Computed values

1.4×10²¹ cm⁻³ Si-doped GaAlAs2 (P-4m2 host, As-site dopant fraction 6.25%), ordered alloy supercell, periodic charge-neutral doping, pristine r2SCAN lattice constants, SOC not included
functional: r2SCAN
remark: not checked against measurements
position of the Γ conduction-band minimum relative to E_c before doping: 0.074 eV
doping-induced shift of the Γ valley relative to the conduction band edge: 0.037 eV
separation above the conduction band edge of the valley at 0.94 of the way from Γ to M, undoped host: 0.303 eV
shift on doping of the conduction valley located 0.94 of the way from Γ to M relative to the conduction band minimum: -0.045 eV